First-principles data

HfTa₃Nb₂N₆ (hafnium tantalum niobium nitride) (Cm, No. 8) by DFT (PBE) (remark: doubtful: the cell and its end members may not have kept one structure) => energy of mixing from HfNb5N6 and HfTa5N6 in the C2/m structure -12.73 meV/atom